Computed values

crystal; symmetry; system; functional; remark; result
chlorine incorporated on nickel sites at the Σ9 symmetric tilt GB (plane (221), rotation axis [11̄0]) in CsCl-type NiAl; -; 1.35 solute atoms per nm²; PBEsol + Landauer transport; "the same calculation in r2SCAN missed its lab check on pure metals' clean boundaries; a lower structure may exist; may not be converged"; "specific resistance added to the clean boundary's 0.1 fΩ m²; specific resistance 1.16 fΩ m²; mean electron reflection probability 55.2 %; Landauer conductance per area 0.4764 ×10¹⁵ S/m²"
one silicon atom on free-standing single-layer hexagonal BN containing a single nitrogen vacancy; -; the relaxed defect's two sides differ, and one is called the upper; rev-vdW-DF2 on r2SCAN+rVV10 geometries; "r2SCAN+rVV10 missed the one such barrier measured; only between two bound sites, not for getting free; leaving the opening costs more; partly strain, at r2SCAN+rVV10's lattice constant"; "barrier to pass through the sheet from where it lands (from above) 2.74 eV; barrier to pass through the sheet from where it lands (from below) 2.73 eV"
gas-phase reaction SiH2I2 → SiHI2 + H; -; -; a collision-limit estimate on PBE0-D3(BJ); not checked against measurements; "log10 of an upper bound on the high-pressure rate constant in s⁻¹ (200 °C) -20.7; log10 of an upper bound on the high-pressure rate constant in s⁻¹ (300 °C) -14.1; log10 of an upper bound on the high-pressure rate constant in s⁻¹ (400 °C) -9.4"
reaction of F⁻ with the SiGe oxide cluster model Ge(OH)₃-OSi(OH)₃ that breaks the Ge–O bond in aqueous solution; -; 3 further explicit waters, etchant at 1 mol/L, associative path; ωB97M-V/C-PCM//B3LYP-D4; this method missed its lab check; "Gibbs energy of the reactant complex relative to the separated reactants (25 °C) -12.6 kJ/mol; Gibbs energy of the first transition state relative to the separated reactants (Ge-F forms, 25 °C) -6.9 kJ/mol; Gibbs energy of the intermediate relative to the separated reactants (adduct, 25 °C) -27.8 kJ/mol; Gibbs energy of the second transition state relative to the separated reactants (Ge-O breaks, 25 °C) 37.7 kJ/mol; Gibbs energy of the product complex relative to the separated reactants (25 °C) -11.7 kJ/mol"
SiHCl₃ on the clean bixbyite Y₂O₃(111) surface; -; coverage 0.52 per nm², intact; rev-vdW-DF2//r2SCAN+rVV10; "not checked against measurements; at best metastable, as a reacted form is lower in r2SCAN+rVV10"; adsorption energy (negative if bound) -1.51 eV
gas-phase dissociative electron attachment e⁻ + SiMe(NMe2)3 → Si(NMe2)3⁻ + CH3; -; -; B2GP-PLYP-D3(BJ)//ωB97X-D3(BJ); not checked against measurements; thermochemical threshold energy at 0 K 2.93 eV
HCl* on Mo(110); -; -; rev-vdW-DF2; "this method missed its lab check on binding energies; some starts fell apart, so it may be short-lived"; "harmonic free energy of adsorption at 10 Pa (200 °C) 0.60 eV; harmonic free energy of adsorption at 10 Pa (300 °C) 0.79 eV; harmonic free energy of adsorption at 10 Pa (400 °C) 0.98 eV"
the aqueous cleavage of the Si-O bond of Si(OH)2F-OH by HF with H3O⁺; -; 3 further explicit waters, etchant at 1 mol/L, its parts already together, associative path; r2SCAN-D4/SMD//B3LYP-D4; this method missed its lab check; "Gibbs energy barrier at 25 °C (largest rise from the reactants or any minimum reached first) 43.7 kJ/mol; log10 of the Eyring rate per bond in s⁻¹ (25 °C, 1 mol/L of preassociated etchant) 5.1"
the aqueous cleavage of the Sn-O bond of Sn(OH)3-OSi(OH)3 (a cluster model of a silicate of Sn) by OH⁻; -; 3 further explicit waters, etchant at 1 mol/L, hydrolysis; LC-ωPBE-D3(BJ)/SMD//B3LYP-D4; "this method missed its lab check; includes the metal's uptake of water; the metal may hold too few waters; forms with a further bridge, which can be much lower, were left out"; "Gibbs energy of the reactant complex relative to the separated reactants (25 °C) -92.8 kJ/mol; Gibbs energy of the product complex relative to the separated reactants (25 °C) -75.1 kJ/mol"
Al(111)/wz-Al₀.₆₇Sc₀.₃₃N(0001)/Al(111) heterostructure under short-circuit conditions; -; 8 cation planes thick, ordered alloy with zigzag chains of the rarer cation, fcc Al strained to fit the film, abrupt single-domain model, with 1 N added for each outermost cation at its top interface, polarized away from the top interface; r2SCAN+rVV10; "not checked against measurements; an electrode reconstructed"; out-of-plane electric field in the film (negative if it opposes the polarization) -2.9 MV/cm
gas-phase dissociative ionization e⁻ + YMe2(OH) → YMe2⁺ + OH + 2 e⁻; -; -; ωB97M-V//ωB97X-D3(BJ); not checked against measurements; thermochemical threshold energy at 0 K 11.18 eV
gas-phase dissociative electron attachment e⁻ + ReO(OMe) → Re(OMe)⁻ + O; -; -; PBE0-D3(BJ)//ωB97X-D3(BJ); not checked against measurements; thermochemical threshold energy at 0 K 6.09 eV
RuOF₂* dissociation to RuOF* + F* at the (0001) surface of ruthenium; -; -; rev-vdW-DF2; this method puts whole depositions too far uphill; reaction energy (each species adsorbed separately) -0.18 eV
rearranged amorphous Si₃N₄ with NH₂ and NH groups; -; recoil ejection of Si(NH2) from the surface, kick along the outward normal to the group Si(NH2) as a whole, which has 3 Si-N bonds to the surface and whose Si lies 2.25 Å below the highest atom, 1.16 nm² cell at 0 K, one trajectory after a recoil of 15.18 eV; r2SCAN molecular dynamics; a learned potential made the glass; "magnetic moment within the Si(NH2)'s atomic spheres (at 132.42 fs) 0.34 μB; magnetic moment within the Si(NH2)'s atomic spheres (at 186.79 fs) 0.13 μB"
perovskite YAlO3; -; stress-free, space group Pnma; r2SCAN+rVV10; not checked against measurements; "share of O in the valence band edge 0.92; share of Y in the valence band edge 0.07; share of Y in the conduction band edge 0.83; share of O in the conduction band edge 0.17"
the reaction BN* → B* + N* on Si-terminated NiSi2(111); -; -; harmonic transition-state theory on rev-vdW-DF2; "this method missed its lab check on barriers; the surface itself rearranges; a lower minimum than the products' lies just after the saddle"; log10 of the backward rate constant in s⁻¹ (300 °C, per site at unit coverages) 11.0
an isolated pair of neutral He and Nb atoms; -; lowest electronic state found, spin-unrestricted; scalar-relativistic PBE0; unlike r2SCAN's; "net number of unpaired spins (0.6 Å apart) 1; net number of unpaired spins (0.7 Å apart) 1; net number of unpaired spins (0.8 Å apart) 1"
4H polytype of SiC (P6₃mc) with tellurium substituted for 2.78% of its carbon atoms (1.3×10²¹ dopants per cm³); -; periodic array of neutral dopants, site beside 4 Si (hexagonal), at the undoped r2SCAN lattice, lowest competing form, moved to the site beside 4 Si (quasi-cubic), site symmetry m; r2SCAN; not checked against measurements; "energy relative to the preferred form with site symmetry m 0.21 eV; mean nearest-neighbor distance of Te 2.376 Å; shortest nearest-neighbor distance of Te 2.338 Å; longest nearest-neighbor distance of Te 2.476 Å; displacement of Te from the lattice site 0.14 Å"
isolated neutral Br–I atom pair; -; lowest electronic state found, head-on collision, by centre-of-mass energy; scalar-relativistic r2SCAN; not checked against measurements; "distance of closest approach (at 1 eV) 1.995 Å; distance of closest approach (at 3 eV) 1.906 Å; distance of closest approach (at 10 eV) 1.732 Å; distance of closest approach (at 30 eV) 1.506 Å; distance of closest approach (at 100 eV) 1.208 Å; distance of closest approach (at 300 eV) 0.936 Å"
the gas-phase dissociative electron attachment e⁻ + RhBr → Rh + Br⁻; -; -; CCSD(T)//ωB97X-D3(BJ); "not checked against measurements; a ground state's spin is unsure; an atom's spin-orbit lowering may be too small"; thermochemical threshold energy at 0 K -0.23 eV
w-GaN:Y with Y at 16.7% of cation sites; -; (0001) film at +3% biaxial strain, one quasi-random Ga40Y8N48 cell, single domain; r2SCAN+rVV10; -; "clamped-ion piezoelectric constant e33 -0.71 C/m²; internal-strain part of the piezoelectric constant e33 2.56 C/m²; clamped-ion elastic constant C33 358 GPa"
HfSiO₄; I4₁/amd, tetragonal; Ti-on-Hf substitution paired with a F-on-O substitution, charge +1, Cs symmetry; r2SCAN; -; "bond length F-Si (at the defect) 1.653 Å; net spin moment 0 μB"
attack of aqueous H₂F₃⁻ that breaks the Si–Si bond of the Si cluster model SiH₃-SiH₃; -; 3 further explicit waters, etchant at 1 mol/L, an alternative to the lowest path found, associative path; LC-ωPBE-D3(BJ)/SMD//B3LYP-D4; this method missed its lab check; Gibbs energy barrier at 25 °C (largest rise from the reactants or any minimum reached first) 113.9 kJ/mol
WSi₂; I4/mmm, tetragonal; Cl interstitial; PBEsol; "not checked against measurements; may not be converged with the cell's size"; "formation energy relative to that of Cl's most stable site (extreme W-rich limit, where a native defect costs no energy) 6.09 eV; formation energy relative to that of Cl's most stable site (extreme Si-rich limit, where a native defect costs no energy) 5.69 eV; formation energy relative to that of Cl's most stable site (chemical potentials midway between their two extremes) 4.77 eV"
the gas-phase ion-pair formation e⁻ + Cu(PF3) → Cu⁺ + PF3⁻ + e⁻; -; -; PBE0-D3(BJ)//ωB97X-D3(BJ); not checked against measurements; thermochemical threshold energy at 0 K 8.53 eV
AlN(101̄0) (clean surface); -; "surface Al atom (bonded to 3 N, and to O of the adsorbate; 0.1 Å below the adsorbate-free surface's top heavy atom) beside intact adsorbed acetylacetone (enol), coverage 1.08 per nm²"; HSE06 ΔSCF on r2SCAN+rVV10 geometries; "its lab check passed, but had no case like this; its calibration, in a metal, may not carry over; at best metastable, as a reacted form is lower"; core-level Al 2p3/2 binding energy (from the vacuum level of the adsorbate-free surface, calibrated to one measured line) 77.98 eV
monoclinic Ga₂O₃; -; H interstitial paired with a C-on-O substitution, charge +3, on the O site with 3 Ga at 1.84 to 1.94 Å, atom: C with 1 H at 1.09 Å, 2 O at 1.46 Å and 1 Ga at 2.00 Å, part of the defect; HSE06 ΔSCF on r2SCAN geometries; such values missed their lab check; core-level C 1s binding-energy shift (relative to interstitial C at charge +4) -4.69 eV
isolated neutral Se–Hf atom pair; -; lowest electronic state found, relative to the separate atoms; scalar-relativistic CCSD(T); "not checked against measurements; lacks spin-orbit coupling, which matters here"; "interaction energy (1.8 Å apart) 0.691 eV; interaction energy (2 Å apart) -3.753 eV; interaction energy (2.2 Å apart) -5.253 eV"
low-density a-InGaZnO₄ model with ρ = 5.53 g·cm⁻³; -; "O atom (bonded to 1 In and 2 Ga; 2.74 Å from the defect) at interstitial H (charge -1; as a hydroxyl; nearest metals Ga at 2.3 Å, Ga at 2.4 Å, Ga at 3.0 Å, Ga at 3.0 Å and Ga at 3.1 Å)"; r2SCAN; "such values missed their lab check; a learned potential made the glass; metals trap two of the electrons, and in HSE06 such forms are almost never as stable as charge +1; includes a lasting rearrangement of the glass"; "quadrupole coupling C_Q of ¹⁷O 5.26 MHz; field-gradient asymmetry η 0.48"
bare cubic TaN(100), distorted; -; "surface Ta atom (bonded to 5 N, and to O of the adsorbate; 0.1 Å below the adsorbate-free surface's top heavy atom; Ta-N 1.96 to 2.72 Å, Ta-adsorbate O 1.92 Å) beside reacted O3 (split into 3 × O (on Ta)), coverage 0.65 per nm²"; r2SCAN ΔSCF on r2SCAN+rVV10 geometries; "its lab check passed, but had no case like this; the thin slab distorts; the surface is metastable, as it has a lower form; the slab is probably too thin, so it may be 0.4 eV off; other products may be lower"; "core-level Ta 4f7/2 binding-energy shift (relative to the substrate's own line) 0.32 eV; initial-state part of the Ta 4f7/2 shift (relative to the substrate's own line) -0.02 eV; final-state (screening) part of the Ta 4f7/2 shift (relative to the substrate's own line) 0.34 eV"
Ag adatom on freestanding pristine h-BN monolayer, biaxially stretched by 2%; -; -; HSE06+rVV10 on r2SCAN+rVV10 geometries; not checked against measurements; barrier to pass through the sheet from where it lands 8.95 eV
B19 MoRh; -; -; r2SCAN + SOC; "not checked against measurements; the phonons aren't converged; the lattice has imaginary phonons at 295 K in one or more functionals"; "product ρλ of resistivity and mean free path (constant mean free path, along a) 7.05 ×10⁻¹⁶ Ω m²; product ρλ of resistivity and mean free path (constant mean free path, along b) 5.28 ×10⁻¹⁶ Ω m²; product ρλ of resistivity and mean free path (constant mean free path, along c) 7.52 ×10⁻¹⁶ Ω m²; product ρλ of resistivity and mean free path (constant mean free path, averaged over directions) 6.46 ×10⁻¹⁶ Ω m²"